Compound, System, Method, Remark, Result
C dangling bond back-bonded to three Si atoms near the interface of SiO₂ on the polar (0001) and (000-1) faces of 4H-SiC, "0.8 Å into the 4H-SiC from interface 2, the C face, (000-1), of 4H-SiC against SiO2, total charge 0, reaction: C-H + HCl → C-Cl + H2", HISS, one path at one site in one model; not checked against measurements, transition-state energy relative to the isolated neutral passivated site and gas-phase HCl 6.97 eV; energy of the separated products relative to the separated reactants 2.19 eV
"near-interface Si dangling bond backed by three O, SiO₂ on Si₀.₇₅Ge₀.₂₅(110) strained to Si", "4.3 Å into the amorphous SiO2 from interface 2, total charge 0, reaction: Si-H + HCl → Si-Cl + H2", r2SCAN, one path at one site in one model; not checked against measurements, "transition-state energy relative to the isolated neutral passivated site and gas-phase HCl 1.98 eV; E_final − [E(isolated neutral passivated site) + E(HCl, gas)] -0.53 eV; energy of the separated products relative to the separated reactants -0.64 eV"